Computed values

DFT (r2SCAN) gives TaLu3O7 in Cmcm, no. 63 an average Bader volume of Lu of 12.0 Å³, an average Bader volume of Ta of 8.6 Å³ and an average Bader volume of O of 13.3 Å³.

r2SCAN+rVV10 predicts that MnSnS3 in Pnma has a compression modulus of 37 GPa.

DFT (r2SCAN) gives SnAu2Ag3 in Fddd, no. 70 an interband part of Im ε(ω) at a photon energy of 0.5 eV of 111, an interband part of Im ε(ω) at a photon energy of 0.75 eV of 69, an interband part of Im ε(ω) at a photon energy of 1 eV of 39, an interband part of Im ε(ω) at a photon energy of 1.25 eV of 26, an interband part of Im ε(ω) at a photon energy of 1.5 eV of 17 and an interband part of Im ε(ω) at a photon energy of 2 eV of 13.

DFT (r2SCAN) predicts that RuSbO4 in P2_1/c, no. 14 has an effective mass of electrons of 3.20 m₀.

DFT (r2SCAN) predicts that Pt2CoCr in I4/mmm, no. 139 has a L* (CIELAB colour) of 84, a color coordinate a* of 1, a CIELAB b* of 6 and a C* (CIELAB color) of 6.

r2SCAN+rVV10 predicts that Sr3RaBr8 in I4/mmm, no. 139 has a hole eff. mass (ab plane) of 1.1 m₀ and a m_h* along c of 0.86 m₀.

r2SCAN shifted to the HSE06 gap gives Sm2H4S in R-3m, no. 166 (remark: 4f levels left out) a calculated E_onset − E_g of 0.18 eV, an optical absorption edge at 10 μm⁻¹ (direct transitions only) of 3.01 eV, a direct absorption coefficient at 589 nm of 5.6 per μm and a theoretical maximum power conversion efficiency of a 0.5 μm thick solar cell from direct absorption of 18.6 %.

r2SCAN+U predicts that NiTl2GeO6 in C2/m, no. 12 has a Curie–Weiss temperature of -26 K.

DFT (r2SCAN) predicts that Ru3Lu3Ce in R3m, no. 160 has a heat of formation of -0.50 eV atom⁻¹.

r2SCAN+rVV10 predicts that C13H10Cl2N2O in P-1, no. 2 has a N 2p orbital occupancy per atom of 3.4, an occupied N 2p band centre relative to the VBM of -4.47 eV, a Cl 3p orbital occupancy per atom of 5.0 and an occupied Cl 3p band centre relative to the VBM of -3.36 eV.

r2SCAN+rVV10 predicts that P2Se in Cm, no. 8 has a density-of-states mass of conduction electrons of 1.0 m₀, an effective conduction band density of states (300 K) of 2.5e+19 cm^-3, an energy difference between the first and second conduction bands of 0.66 eV, an effective mass of holes of 0.77 m₀, a hole density-of-states effective mass of 1.1 m₀ and a 300 K effective density of valence-band states N_V of 2.9e+19 cm^-3.

DFT (r2SCAN) predicts that Y3NS2 in Immm, no. 71 has an ε_1 at 633 nm of -2.7 and an ε″(633 nm) of 3.0.

DFT (r2SCAN) predicts that BaIn5 in Cmmm has a ⟨q_Bader⟩(Ba) of 1.10 e and a ⟨q_Bader⟩(In) of -0.22 e.

r2SCAN+rVV10 predicts that CuCa2Cs3Cl9 in C2/m, no. 12 has a volume magnetization μ_0M of 0.027 T.

DFT (r2SCAN) gives Ga2Cr3VC2 in P3m1, no. 156 a V 3d orbital occupancy per atom of 3.9, an occupied V 3d band center relative to the Fermi level of -2.69 eV, a Cr 3d orbital occupancy per atom of 5.1, an occupied Cr 3d band center relative to the Fermi level of -2.67 eV, a Ga 4s orbital occupancy per atom of 1.1 and an occupied Ga 4s band center relative to the Fermi level of -6.77 eV.

DFT (r2SCAN) gives Ta3ScCa3N8 in R-3m, no. 166 a hole eff. mass (ab plane) of 0.38 m₀ and a m_h* along c of 3.3 m₀.

DFT (r2SCAN) predicts that KNaZnH4 in P21/m has a calculated band gap E_g of 4.67 eV.

DFT (r2SCAN) gives In5Rh2Ti4 in P2/m, no. 10 a resistivity × MFP, worst axis of 64.6 ×10⁻¹⁶ Ω m².

r2SCAN+rVV10 gives Zr3PoCl7 in P1, no. 1 an atomic volume of 28.4 Å³ per atom.

r2SCAN+U predicts that VKCs2F6 in R-3m, no. 166 has an average Bader volume of Cs of 33.7 Å³, an average Bader volume of K of 17.9 Å³, an average Bader volume of V of 7.7 Å³ and an average Bader volume of F of 15.3 Å³.

DFT (r2SCAN) predicts that trippkeite CuAs2O4 has a Cu atomic magnetic moment μ(Cu) of 0.69 Bohr magnetons.

r2SCAN+rVV10 shifted to the HSE06 gap gives SnRb2Te5 in I4/mcm, no. 140 a calculated E_onset − E_g of 0.20 eV, an optical absorption edge at 10 μm⁻¹ (direct transitions only) of 1.46 eV, a direct absorption coefficient at 589 nm of 40 per μm and a theoretical maximum power conversion efficiency of a 0.5 μm thick solar cell from direct absorption of 26.8 %.

hybrid DFT (HSE06) predicts that Al2CaSiN4 in Pmn2_1, no. 31 has a calculated smallest direct band-gap energy E_g,dir of 4.65 eV and a bandgap calculated with spin–orbit coupling (SOC) of 4.54 eV.

DFT (r2SCAN) gives Au2Cu3Si in Cm, no. 8 an average Bader volume of Cu of 11.5 Å³, an average Bader volume of Au of 18.8 Å³ and an average Bader volume of Si of 12.2 Å³.

r2SCAN+U shifted to the HSE06 gap predicts that FeAgK2F6 in R-3, no. 148 has a zero-frequency electronic refractive index of 1.55, an electronic part of the relative permittivity (ε_el) of 2.41, a refractive index at 589 nm of 1.58, a long-wavelength Δn of 0.007, a birefringence value (Δn) at λ = 589 nm of 0.008 and a V-number of 27.

DFT (r2SCAN) predicts that InZn4Pt3Sr2 in P-4m2, no. 115 has an interband part of Im ε(ω) at a photon energy of 0.5 eV of 91, an interband part of Im ε(ω) at a photon energy of 0.75 eV of 60, an interband part of Im ε(ω) at a photon energy of 1 eV of 36, an interband part of Im ε(ω) at a photon energy of 1.25 eV of 24, an interband part of Im ε(ω) at a photon energy of 1.5 eV of 17 and an interband part of Im ε(ω) at a photon energy of 2 eV of 17.

r2SCAN+rVV10 gives IrPdSe6 in P-1, no. 2 a distance between nearest selenium atoms of 2.31 Å, a shortest Pd–Se distance of 2.43 Å and a shortest Ir–Se distance of 2.46 Å.

r2SCAN shifted to the HSE06 gap gives ScBaS2F in P4/mmm, no. 123 a calculated E_onset − E_g of 0.39 eV, an optical absorption edge at 10 μm⁻¹ (direct transitions only) of 3.22 eV, a direct absorption coefficient at 589 nm of 0.00 per μm and a theoretical maximum power conversion efficiency of a 0.5 μm thick solar cell from direct absorption of 7.9 %.

DFT (r2SCAN) gives GaMg3Sc4 in P4/mmm, no. 123 a ⟨q_Bader⟩(Sc) of 1.04 e, a ⟨q_Bader⟩(Mg) of -0.71 e and a ⟨q_Bader⟩(Ga) of -2.04 e.

r2SCAN + spin-orbit coupling gives ScN3H9Cl3 in P-1, no. 2 a spin splitting of the valence band of 0.00 meV, a spin-splitting coefficient α_VB of 0.00 eV Å, a conduction-band spin splitting Δ_c of 0.00 meV and a spin-splitting parameter α of the conduction band of 0.00 eV Å.

DFT (r2SCAN) predicts that Ta2SrTl2O7 in I4/mmm, no. 139 (remark: elastically unstable) has an elastic constant C11 of 289 GPa, an elastic constant C12 of 50.8 GPa, an elastic constant C13 of 41.3 GPa, an elastic constant C33 of 63.0 GPa, an elastic constant C44 of -12.3 GPa and an elastic constant C66 of 72.2 GPa.

DFT (r2SCAN) predicts that SnIn2Pd3La3 in Amm2, no. 38 has a heat of formation of -0.92 eV atom⁻¹.